* orthorhombic RuB2, CB electrons: r2SCAN+SOC (remark: The undoped crystal's own electrons and holes change the coefficient by 10 μV/K or more up to 10²¹ per cm³ at 300 K, up to 10²¹ at 600 K and up to 10²¹ at 900 K, and the second set's often at heavier doping and lower temperature too. Those values hang on the overlap, and on giving electrons and holes the same relaxation time. r2SCAN can close a real gap. HSE06 gives these bands no gap) 900 K Seebeck coefficient when doped to 1e+18 carriers per cubic centimeter -3 μV K⁻¹, 900 K Seebeck coefficient when doped to 1e+19 carriers per cubic centimeter -3 μV K⁻¹, 900 K Seebeck coefficient when doped to 1e+20 carriers per cubic centimeter -3 μV K⁻¹, 900 K Seebeck coefficient when doped to 1e+21 carriers per cubic centimeter -6 μV K⁻¹
* AgIn3As2S2 (P-4m2), CB electrons: r2SCAN+SOC (remark: The undoped crystal's own electrons and holes change the coefficient by 10 μV/K or more up to 10¹⁸ per cm³ at 600 K and up to 10¹⁹ at 900 K, and the second set's often at heavier doping and lower temperature too. Those values hang on the gap, and on giving electrons and holes the same relaxation time. r2SCAN usually makes a gap too narrow. HSE06 gives these bands a gap of 0.66 eV) 900 K Seebeck coefficient when doped to 1e+18 carriers per cubic centimeter -114 μV K⁻¹, 900 K Seebeck coefficient when doped to 1e+19 carriers per cubic centimeter -120 μV K⁻¹
* NaInSi2O6 (C2/c), CB electrons: HSE06+SOC 900 K Seebeck coefficient when doped to 1e+18 carriers per cubic centimeter -529 μV K⁻¹, 900 K Seebeck coefficient when doped to 1e+19 carriers per cubic centimeter -333 μV K⁻¹, 900 K Seebeck coefficient when doped to 1e+20 carriers per cubic centimeter -152 μV K⁻¹
* kotoite-type Mg3(BO3)2, p-type carriers: HSE06+SOC 900 K Seebeck coefficient when doped to 1e+18 carriers per cubic centimeter 878 μV K⁻¹, 900 K Seebeck coefficient when doped to 1e+19 carriers per cubic centimeter 680 μV K⁻¹, 900 K Seebeck coefficient when doped to 1e+20 carriers per cubic centimeter 481 μV K⁻¹, 900 K Seebeck coefficient when doped to 1e+21 carriers per cubic centimeter 284 μV K⁻¹
* PdP2 (C2/c), p-type carriers: r2SCAN+SOC (remark: The undoped crystal's own electrons and holes change the coefficient by 10 μV/K or more up to 10¹⁸ per cm³ at 600 K and up to 10¹⁹ at 900 K, and the second set's often at heavier doping and lower temperature too. Those values, of which some even have their sign reversed, hang on the gap, and on giving electrons and holes the same relaxation time. r2SCAN usually makes a gap too narrow. HSE06 gives these bands a gap of 0.99 eV) 900 K Seebeck coefficient when doped to 1e+18 carriers per cubic centimeter -107 μV K⁻¹, 900 K Seebeck coefficient when doped to 1e+19 carriers per cubic centimeter 157 μV K⁻¹, 900 K Seebeck coefficient when doped to 1e+20 carriers per cubic centimeter 338 μV K⁻¹, 900 K Seebeck coefficient when doped to 1e+21 carriers per cubic centimeter 153 μV K⁻¹
* Na2PdH2 (I4/mmm), CB electrons: HSE06+SOC 900 K Seebeck coefficient when doped to 1e+18 carriers per cubic centimeter -59 μV K⁻¹, 900 K Seebeck coefficient when doped to 1e+19 carriers per cubic centimeter -60 μV K⁻¹, 900 K Seebeck coefficient when doped to 1e+20 carriers per cubic centimeter -66 μV K⁻¹, 900 K Seebeck coefficient when doped to 1e+21 carriers per cubic centimeter -57 μV K⁻¹
* MgSO4·5H2O (P-1), p-type carriers: r2SCAN+SOC (remark: The holes are so heavy that they may hop rather than move in bands, which the calculation assumes) 900 K Seebeck coefficient when doped to 1e+18 carriers per cubic centimeter 882 μV K⁻¹, 900 K Seebeck coefficient when doped to 1e+19 carriers per cubic centimeter 683 μV K⁻¹, 900 K Seebeck coefficient when doped to 1e+20 carriers per cubic centimeter 485 μV K⁻¹, 900 K Seebeck coefficient when doped to 1e+21 carriers per cubic centimeter 288 μV K⁻¹
* CsNa2BO3 (Pmmn), CB electrons: r2SCAN+SOC 900 K Seebeck coefficient when doped to 1e+18 carriers per cubic centimeter -530 μV K⁻¹, 900 K Seebeck coefficient when doped to 1e+19 carriers per cubic centimeter -334 μV K⁻¹, 900 K Seebeck coefficient when doped to 1e+20 carriers per cubic centimeter -153 μV K⁻¹